Within GAM, intermetallic WRu3 (space group Imm2, no. 44) (-4.5% axial strain in the [001] direction) is found to have a density of states within about 0.2 eV of the Fermi energy of 0.832 states/eV per atom and a mean Fermi velocity ⟨vF⟩ of 4.403 10⁵ m/s.
Within r2SCAN, the zirconium gold mercury carbide Zr4AuHgC2 (space group P-6m2, no. 187) is found to have a density of states within about 0.2 eV of the Fermi energy of 0.565 states/eV per atom.
the yttrium aluminum arsenide Y4AlAs5 (space group I4/m, no. 87) was studied in HSE06, where its density of states within about 0.2 eV of the Fermi energy equals 0.036 states/eV per atom.
Within TM, intermetallic CaLaIrZn (space group Amm2, no. 38) is found to have a density of states within about 0.2 eV of the Fermi energy of 0.680 states/eV per atom and a mean Fermi velocity ⟨vF⟩ of 3.511 10⁵ m/s.
Within HSE06, the hafnium titanium chromium nitride HfTi2Cr2N5 (space group R-3m, no. 166) (remark: not the ground state) is found to have a density of states within about 0.2 eV of the Fermi energy of 0.177 states/eV per atom and a maximum spin magnetic moment on a single atom of 2.521 Bohr magnetons.
Ru2RhAgAl6 (space group Amm2) was studied in PBEsol, where its density of states within about 0.2 eV of the Fermi energy equals 0.308 states/eV per atom.
the palladium tantalum fluoride PdTaF6 (space group C2/m, no. 12) was studied in rev-vdW-DF2, where its density of states within about 0.2 eV of the Fermi energy equals 0.773 states/eV per atom.
In5N2Sb3 (space group Cm, no. 8) was studied in r2SCAN, where its density of states within about 0.2 eV of the Fermi energy equals 0.123 states/eV per atom.
Within r2SCAN+rVV10, Mo2TaSe2Te4 (space group P3m1, no. 156) is found to have a density of states within about 0.2 eV of the Fermi energy of 0.428 states/eV per atom.
the hafnium antimonide HfSb (space group P63/mmc, no. 194) was studied in BEEF-vdW, where its density of states within about 0.2 eV of the Fermi energy equals 0.375 states/eV per atom.
intermetallic Pd6Cu (space group R-3, no. 148) was studied in r2SCAN+SOC, where its density of states within about 0.2 eV of the Fermi energy equals 1.699 states/eV per atom.
Within optB88-vdW, B1 YC is found to have a density of states within about 0.2 eV of the Fermi energy of 0.832 states/eV per atom, a mean Fermi velocity ⟨vF⟩ of 5.333 10⁵ m/s and a ΔE (vs. Cmcm phase) of -113.5 meV/atom.
the tantalum palladium antimonide Ta2PdSb3 (space group P-4m2, no. 115) was studied in HSE12s, where its density of states within about 0.2 eV of the Fermi energy equals 0.506 states/eV per atom.
cubic perovskite BaNbO3 (space group Pm-3m, no. 221) was studied in vdW-DF3-opt2, where its density of states within about 0.2 eV of the Fermi energy equals 0.255 states/eV per atom.
the magnesium tin mercury telluride Mg2Sn2HgTe5 (space group P1, no. 1) (using the Cd2Sn2HgTe5 cell parameters) was studied in r2SCAN, where its density of states within about 0.2 eV of the Fermi energy equals 0.271 states/eV per atom.
hcp Cr was studied in HSE06, where its density of states within about 0.2 eV of the Fermi energy equals 0.621 states/eV per atom, its mean Fermi velocity ⟨vF⟩ equals 6.511 10⁵ m/s and its structural energy difference ΔE relative to the bcc phase equals 554.7 meV/atom.